formula; space group; case; method; remark; result; measured
cubic spinel Zn2GeO4; Fd-3m; -; r2SCAN meta-GGA; -; "mass density 6.15 g/cm3; formation energy with respect to competing phases 44 meV/atom; E_coh per atom 4.31 eV atom⁻¹"; Zn2GeO4 (R-3): density = 4.823 g/cm³
cubic perovskite cesium magnesium fluoride; -; -; r²SCAN, harmonic; -; "lowest Γ-point optical phonon frequency (r2SCAN, negative if imaginary) 158 cm^-1; highest optical phonon frequency at the Gamma point calculated with r2SCAN without LO/TO splitting 303 cm^-1; minimum r2SCAN phonon frequency at cell-doubling zone-boundary points (negative if imaginary) 87 cm^-1; wavenumber of the largest imaginary mode at the r²SCAN level (written as negative, 0 if absent) 0 cm^-1; highest frequency in the r²SCAN phonon dispersion 436 cm^-1; mean phonon wavenumber at the r²SCAN level 226 cm^-1"; -
half-Heusler LuNiBi; -; -; r2SCAN meta-GGA; -; "mass density 11.47 g/cm3; E_coh per atom 4.45 eV atom⁻¹"; -
chalcopyrite magnesium germanium phosphide; -; -; r2SCAN meta-GGA; -; ion-clamped dielectric constant (r²SCAN) 8.36; -
Zr5IrSb3(11-20) surface; P63/mcm; -; r2SCAN meta-GGA; -; workfunction 3.7 eV; -
CeSbNTe2(0001) surface; R-3m; -; r2SCAN meta-GGA; -; surface energy γ 0.0 J m⁻²; -
AuScO2; R-3m; -; r²SCAN+rVV10; with spin-orbit coupling; formation energy with respect to competing phases 43 meV/atom; -
RuOCl4; I4; -; BSE on r²SCAN; -; "O K-edge linear dichroism 8.64 Mb; BSE core-exciton binding energy of the first O K-edge peak 2.4 eV"; -
Hf2BiN; P63/mmc; -; r2SCAN meta-GGA; -; calculated band gap 0.0 eV; -
Ca2H2Te; I4/mmm; -; HSE06 hybrid DFT; -; calculated minimum vertical gap between the valence and conduction bands 2.56 eV; -
KMg2BiSe; P21/c; -; r²SCAN+rVV10; -; V/N 30 Å^3/atom; -
ZnSiAs2 (zinc silicon arsenide); P-42c; start: r²SCAN, carriers: holes; G₀W₀@r²SCAN, with spin-orbit coupling where it matters, at 300 K; -; valence-band density of states mass from G₀W₀ 0.33 m₀; -
V2Mo3O14; C2; -; a switching path (energies and Berry phases in r²SCAN+U); -; theoretical polarization switching field 8.4 MV/cm; -
MgBeSi2As4; I-42m; temperature: 300; Boltzmann equation in PET-MAD, on a structure that the potential relaxed and DFT didn't; -; "wave-like tunneling fraction of κ_L at 300 K from the Boltzmann transport equation with a machine learning potential 0.27 %; 4-phonon scattering normalised by total scattering for heat-transporting modes at 300 K (phonon Boltzmann equation, MLFF) 12.2 %; κ-weighted median phonon MFP (MLIP, BTE, 300 K) 309.5 nm; 300 K lattice thermal conductivity (LTC) along a from the Peierls–Boltzmann equation using a machine-learned potential 47.77 W/(m·K); phononic thermal conductivity κ_ph parallel to the crystallographic b axis at 300 K from the BTE with a machine learning potential (MLP) 47.77 W/(m·K); κ_ph ∥ c (300 K, BTE, ML potential) 36.44 W/(m·K)"; -
PbCO3; P63mc; -; rev-vdW-DF2; -; "mass density 6.56 g/cm3; formation energy with respect to competing phases 25 meV/atom"; PbCO3 (cerussite, Pnma): density = 6.55 g/cm³
Sr3LaBi3; C2; -; r²SCAN+rVV10; -; ΔH_f -1.2 eV atom⁻¹; -